Calculated properties

Within RPBE//r²SCAN+rVV10, the reaction Ga* + 3 CH3SH(g) → Ga vacancy holding 3 H + Ga(SCH3)3(g) at a top Ga atom (originally bonded to 3 O) on clean β-Ga$_{2}$O$_{3}$(010) (simulation cell with a 1.37 nm² cross-section parallel to the surface) (remark: r2SCAN+rVV10 missed its lab check on which materials etch; the surface is metastable, as it has a lower form) is found to have an overall reaction energy per atom removed of -3.17 eV.

a single Ir-for-Rh substitution 0.5 Å deep in Si-terminated RhSi(011) (MnP prototype) (unit cell with b < a < c) was studied in BEEF-vdW on rescaled rev-vdW-DF2 geometries (remark: the same calculation in rev-vdW-DF2 missed its lab check on pure metals), where its substitution energy E$_{sub}$ (Ir on the Rh site, elemental solid reference states) equals 0.25 eV and its E$_{segr}$ from a like site at 3.3 Å depth to this site (negative if exothermic) equals 0.03 eV.

As on Al's site near the interface of Al2O3 on cation-terminated In0.5Ga0.5As(001) (1.5 Å into the amorphous Al2O3 from interface 1, the upper cation-terminated (001) face of In0.5Ga0.5As against Al2O3, at a site bonded to 4 O) was studied in HSE06 (remark: one site in one model; includes a wider rearrangement of the stack; not converged with the cell's size; this method missed its lab check), where its U_eff (q = -1) equals -0.01 eV.

An O atom (bonded to 2 In and 2 Zn at 2.01 to 2.18 Å) in amorphous mixed oxide of indium, gallium and zinc in the atomic proportions 5:1:3 (melt-quench model no. 5, without defects) was studied in r2SCAN (remark: such values missed their lab check; a learned potential made the glass), where its ¹⁷O quadrupole coupling C_Q (eQV_zz/h) equals 1.86 MHz and its EFG asymmetry parameter η equals 0.48.

Within DD-PBE0 on HSE06 geometries, the Cu-Na pair (Cu$_\text{Zn}$–Na$_\text{Zn}$) in wurtzite zinc oxide [P6$_{3}$mc] (charge 0, spin 1, about Cs symmetry, nucleus: O with 1 Cu at 1.89 Å and 3 Zn at 2.02 to 2.04 Å, 1.89 Å from the atom with the most spin, mean of 2 alike) is found to have an isotropic ¹⁷O HFCC of -23.8 MHz, a ¹⁷O anisotropic hfi parameter (A∥ − a)/2 of -18.9 MHz, a ¹⁷O C$_{Q}$ of -4.59 MHz and a net spin within the atom's Voronoi cell of 0.245 electrons.

an extra Bi atom in amorphous Ni50Ta50 (relaxed from the largest voids, mean over sites) was studied in PBEsol on r²SCAN geometries (remark: not checked against measurements; a learned potential made the glass), where its formation energy in the Bi-rich limit (bulk Bi reference) equals 2.33 eV and its saddle-point energy of the lowest-barrier hop relative to bulk Bi equals 3.96 eV.

Within HSE06, a N3≡Si• dangling bond near the Si$_{3}$N$_{4}$/Al$_{0.25}$Ga$_{0.75}$N polar-face interfaces (5.1 Å into the amorphous Si3N4 from interface 2, the N face, (000-1), of Al0.25Ga0.75N against Si3N4, total charge 0, reaction: Si-H → bare Si + H on a nearby anion) (remark: one path at one site in one model; not checked against measurements) is found to have an activation energy of the forward reaction of 2.10 eV, a barrier height for the reverse reaction of 0.69 eV and a total-energy change from initial to final state of 1.41 eV.

Within rev-vdW-DF2 on r²SCAN+rVV10 geometries, the reaction Si-N + CH3OH → Si-OCH3 + H-N of one molecule with one Si-N bond in Si$_{2}$N$_{2}$O glass (bond selected as typical, Si–N distance 1.72 Å, first shell of 4 N for the attacked Si and 3 Si for the leaving N, Si–N–Si angles involving the bond 118°, 128°) (remark: the same calculation in r2SCAN+rVV10 missed its lab check on reaction energies; a learned potential made the glass; other bonds change too; the attacked bond doesn't fully break) is found to have a ΔE$_{r}$ with respect to the isolated gas molecule and the empty glass host (exothermic if < 0) of 2.04 eV.

The band of the Si-N stretch of NH2 bonded to Si (mixed with the wag of NH2 bonded to Si; the lower in wavenumber of 2 such; one mode per cell) at the reacting site before the step N-H* + SiMe3(NMe2) → N-SiMe3* + HNMe2 on amorphous Si$_{3}$N$_{4}$ surface carrying 4.3 × 10¹⁴ NH$_{2}$/cm² and 4.3 × 10¹⁴ NH/cm² (cell covering 1.2 square nanometres) was studied in rev-vdW-DF2 (remark: such values missed their lab check in r2SCAN+rVV10; one small patch, and a learned potential made the glass), where its band position (harmonic approximation) equals 748 cm⁻¹.

Within HSE06 on r²SCAN+rVV10 geometries, GaN (wurtzite), Zn content 37.5% and W content 12.5% of cation sites (zero stress, one Ga$_{24}$Zn$_{18}$W$_{6}$N$_{48}$ SQS supercell, coherent switching path through the planar layered-hexagonal structure) (remark: a structure has almost no gap, so the k-mesh may be too coarse; an electronic state is unsure) is found to have a calculated bandgap energy (at the transition state) of 0.44 eV.

Within DD-PBE0, the O-site F dopant in amorphous InGaZnO (In/Ga/Zn = 10/1/1) (at an O site with original In–O bond lengths of 2.11, 2.18, 2.20 and 2.44 Å) (remark: a learned potential made the glass; not checked against measurements; one site in one model) is found to have a Fermi level, counted upwards from the conduction band minimum, at which the ion takes two electrons and parts into a neutral O vacancy and a distant ion (charge +1) of 0.78 eV.

Within HSE06 ΔSCF on r²SCAN+rVV10 geometries, a surface Hf atom (bonded to 4 F and 4 O; 2.3 Å below the adsorbate-free surface's top heavy atom) beside intact adsorbed N2H4 on fluorinated monoclinic HfO$_{2}$($\bar{1}$11) surface (18.3 F/nm²) (coverage = 0.76/nm2) (remark: its lab check passed, but had no case like this; the surface is metastable, as it has a lower form; a bond of the surface opens; less sure for a transition metal in a compound) is found to have a Hf 4f7/2 chemical shift referenced to the substrate's own Hf 4f7/2 line of 0.96 eV.

Within r2SCAN, Ti_Ru in a-Ru$_{50}$Ti$_{50}$ (site-averaged) (remark: not checked against measurements; a learned potential made the glass) is found to have a substitutional energy with respect to bulk titanium and bulk ruthenium of 0.20 eV.

Within LDA, (V, Li) co-doped rutile TiO$_{2}$ with 3 V and 1 Li on Ti sites in 16 formula units (Cm symmetry, lowest in energy of the configurations tested, zero-stress cell, axes as in ideal rutile (a ≤ b), single domain at constant strain and 0 K) (remark: the same calculation in r2SCAN+rVV10 missed its lab check; functionals disagree on whether it's polar; the cell is polar, so this may be a frozen ferroelectric's response; undoped rutile TiO2 comes out much too soft) is found to have a lowest eigenvalue of ε(0) of 84.7, an intermediate principal static dielectric constant of 157 and a largest principal static dielectric constant of 293.

Ca on Al's site next to a vacancy of O in α-Al2O3 [R-3c] (charge +2, spin 1/2, about C1 symmetry) was studied in PBEsol on HSE06 geometries, where its spin population summed over all Al atoms equals -0.01 electrons, its spin population summed over all Ca atoms equals 0.00 electrons and its spin population summed over all O atoms equals 1.01 electrons.

Within PBEsol on HSE06 geometries, the P-Sb pair (P$_\text{Ge}$–Sb$_\text{Si}$) in zinc-blende Si$_{0.5}$Ge$_{0.5}$ (an ordered alloy, charge +1, spin 1/2, about C3v symmetry, nucleus: Sb with 3 Ge at 2.61 Å and 1 P at 2.76 Å, part of the defect, 2.76 Å from the atom with the most spin) (remark: the isotropic part lacks core polarization; in a test radical the isotropic part was over 25% off the all-electron value) is found to have an isotropic part of the ¹²¹Sb hyperfine tensor of 2462 MHz and an axial component (A∥ − A$_{iso}$)/2 of the antimony-121 hyperfine tensor of 97.2 MHz.